Simulation summary

gaseous Nb(OMe)2 (name: dimethoxoniobium) was studied in ωB97M-V//ωB97X-D3(BJ) (remark: the doublet is spin-contaminated, so the true gap may differ much), where its electronic energy of the doublet relative to the quartet equals 0.44 eV.
The (C_N–V_N) defect complex in sinoite (Si2N2O) (charge +3, spin 1/2, about C1 symmetry, nucleus: O with 2 Si at 1.61 to 1.64 Å, 2.76 Å from the atom with the most spin) was studied in HSE06 hybrid DFT, where its ¹⁷O isotropic hyperfine coupling constant equals -17.5 MHz, its ¹⁷O anisotropic HFCC A_aniso (A∥ = A_iso + 2A_aniso) equals -3.49 MHz, its ¹⁷O quadrupole coupling constant equals -5.30 MHz, its η equals 0.17, its Voronoi atomic spin population ρ equals 0.022 electrons and its s-orbital spin population in the atom's PAW sphere equals 0.002 electrons.
Within RPBE//rev-vdW-DF2, the MoF5* + SiH3* → MoF4* + SiH3F* step on the (112) surface of tetragonal MoSi2 with Si termination (remark: no saddle, as the path falls straight to the products; further bonds break past the saddle) is found to have an E_max(proposed path) − ΣE(separately adsorbed reactants) of 0.67 eV.
Within LAK on r²SCAN geometries, an O vacancy (charge +1; the missing O was bonded to 1 Ga and 2 Zn; nearest metals Ga at 1.5 Å, Zn at 2.1 Å, Zn at 2.2 Å, Ga at 2.9 Å and Ga at 3.2 Å) in non-crystalline Ga-Zn oxide of metal composition Ga:Zn = 1:1 (remark: not checked against measurements; a learned potential made the glass; this form is never the stable one in HSE06) is found to have an rms EPR linewidth ΔB_rms (whole pattern, In, Ga and H hyperfine structure) of 45.0 mT, an rms width of the whole ESR spectrum from In, Ga and H hyperfine coupling with the dominant nucleus omitted of 1.1 mT and a PR_spin (fraction of cell, ≈160 atoms) of 0.046.
An H atom (neighbours Zn at 1.62 Å (which has 3 O), In at 1.77 Å (5 O); nearest O at 2.37 and 2.52 Å) at interstitial H (charge -1; as H on metal; nearest metals Zn at 1.6 Å, In at 1.8 Å, Ga at 2.5 Å, Zn at 3.0 Å and In at 3.2 Å) in amorphous InGaZnO4 (cooled at 270 K/ps) was studied in HSE06 on r²SCAN geometries (remark: such values missed their lab check, which had only other elements; a learned potential made the glass; usually not the lowest form at this charge), where its ²H C_Q equals 0.096 MHz and its quadrupole asymmetry parameter η equals 0.17.
The reaction CH4(g) → CH3* + H* (dissociative adsorption; CH3 goes to the Ga adatom and H to the N rest atom) at an adatom and the nearest rest atom (bare Ga and bare N) on GaN (000-1) surface, 2×2, Ga adatoms, otherwise adsorbate-free (cell cross-section 1.05 nm² parallel to the surface) was studied in rev-vdW-DF2//r²SCAN+rVV10 (remark: not checked against measurements), where its reactant adsorption energy (negative if bound) equals -0.13 eV and its energy of the product relative to the separated reactants equals -2.32 eV.
The reaction Hf* + 2 Ga(CH3)3(g) → [2 Ga in Hf's place, with 2 CH3 adsorbed]* + Hf(CH3)4(g) at a top Hf atom (originally bonded to 5 O) on clean amorphous HfO2 surface (simulation cell with a 1.19 nm² cross-section parallel to the surface) was studied in ωB97M-V//r²SCAN+rVV10 (remark: not checked against measurements; one patch of a glass that a learned potential made; the new atom lies far from the old one's site), where its reaction energy for the conversion step equals 1.86 eV.
Within r2SCAN meta-GGA, Y-substituted wurtzite GaN (33.3% cation-site substitution) ((0001) film, +3% epitaxial strain, one Ga32Y16N48 SQS supercell) (remark: the same calculation in HSE06 missed its lab check) is found to have a calculated energy gap (counting any defect levels) of 1.91 eV.